Simulation summary

Calculations on a neutral Se vacancy (next to 6 Sn) in Sn3PbSe4 [Pm-3m] (32-atom cell, from the pure elements) with PBE (remark: doubtful: it includes the strain energy of another functional's geometry) yield a ΔE_f of 1.94 eV.
Calculations on a neutral Ge vacancy in GeSi3 [R3m] (under +1.5% of biaxial strain in the (0001) plane ({111} on the underlying cubic axes), 28-atom cell) with r²SCAN yield a maximum local spin moment of 0.153 μ_B.
With PET-OMAD-S (machine-learned potential), we obtain for a nanosheet of NbSTe [R3m] (1 ML) (remark: doubtful: it includes the strain energy of another functional's geometry) a formation enthalpy of -0.72 eV atom⁻¹.
With PBE, we obtain for a neutral Cu vacancy in ScCu2GaO4 [P-3m1] (32-atom cell) a mean radial displacement of the defect's first coordination shell (positive outward) of 0.088 Å and a displacement d_max of the most displaced host atom of 0.103 Å.
Calculations on Nb substituting for Ta in TaWMo [I4mm] (1 in 9) with PBE yield a N(E) within ~0.4 eV of E_F of 0.455 states/eV per atom.
Calculations on the (100) facet of ordered Si1.5Ge0.5C [Imm2] (6.4 Å thick film) with PBEsol yield a surface energy per unit area of 1.61 J/m2.
With PET-OMat-S (machine-learned potential), we obtain for Fe2Ni [I4/mmm] a lowest zone-center optical phonon frequency (negative if imaginary) of 151.4 cm-1.
With r²SCAN, we obtain for the (110) facet of cubic AsB (15.3 Å thick film) an ionization energy of 5.27 eV.
With PBEsol, we obtain for LaPd2As2 [Fmmm] a N(E) within ~0.4 eV of E_F of 0.362 states/eV per atom.
With r²SCAN, we obtain for the (110) surface of CoPt2Ni [Pmmm] (4.4 Å film) (remark: doubtful: it includes the strain energy of another functional's geometry) a surface energy per unit area of 1.85 J/m2.
Calculations on neutral O_i in CNbTa [P3m1] (27-site supercell, all Δμ = 0 relative to the elemental phases) with LDA (remark: doubtful: it includes the strain energy of another functional's geometry) yield a ΔE_f of -3.80 eV.
With r²SCAN, we obtain for Al5GaSb6 [Cm] an a of 7.563 Å, a b-axis length of 13.10 Å, a unit-cell edge length c of 7.563 Å, a density of 4.396 g cm⁻³, a ⟨d_NN⟩ of 2.670 Å and a cell angle beta (conventional cell) of 109.5 °.
Calculations on a (10-10) film of ZnTe (about 11 Å thick) with WC yield an EA of 3.46 eV.
Calculations on the (111) facet of L12 Co3Ti (6.1 Å thick film) with PBE yield a total magnetic moment per atom of 0.75 μB per atom.
With LDA, we obtain for neutral H_i in BaNbO3 [P6_3/mmc] (30-site supercell, all Δμ = 0 relative to the elemental phases) a ΔE_f of 0.90 eV.
Calculations on Al_Si (site 5 of 5) in CSi7 [Amm2] (sublattice concentration 1/28) with GFN1-xTB (tight binding) yield a N(E) within ~0.4 eV of E_F of 0.216 states/eV per atom.